Simulation summary

AM05 predicts that Ba2AlGaSn2H2 (P3m1) (1 + 1 superlattice) (remark: doubtful: it includes the strain energy of another functional's geometry) has a ΔEf of -0.57 eV/atom.
DFT-HSE06 gives TaNbB4 (P6/mmm) (1 + 1 superlattice) a ΔEf of -0.77 eV/atom.
DFT-HSE06 gives K2ZrTiO6 (Cm) (1 + 1 superlattice) a ΔEf of -2.47 eV/atom.
DFT-r2SCAN gives tetragonal TaMoRh2 (P4/mmm) (SL with (m, n) = (1, 1)) a ΔEf of -0.32 eV/atom.
DFT-HSE06 predicts that orthorhombic Li2Au2SeS (Amm2) (SL with (m, n) = (1, 1)) has a ΔEf of -0.74 eV/atom.
SOGGA predicts that cubic Co8N (Fm-3m) (remark: doubtful: it includes the strain energy of another functional's geometry) has a ΔEf of -0.01 eV/atom.
SevenNet-0 (machine-learned potential) predicts that tetragonal BaPtRuGe2 (I-4m2) has a ΔEf of -0.65 eV/atom.
DFT-HSE06 gives monoclinic Ga2TeSSe (Cc) a ΔEf of -0.62 eV/atom.
PET-OMat-S+D3(BJ) (machine-learned potential) predicts that orthorhombic TiCl2I2 (Cmmm) has a ΔEf of -1.40 eV/atom.
optPBE-vdW gives orthorhombic HfI2Cl (Ama2) (remark: doubtful: it includes the strain energy of another functional's geometry) a ΔEf of -1.43 eV/atom.
MS-PBEl gives monoclinic Ti2TaNbBi2 (P2_1/m) (SL with (m, n) = (2, 2)) (remark: doubtful: it includes the strain energy of another functional's geometry) a ΔEf of -0.01 eV/atom.
MACE-MPA-0 (machine-learned potential) gives orthorhombic Cu2As2SeS (Pmc2_1) (SL with (m, n) = (1, 1)) a ΔEf of -0.16 eV/atom.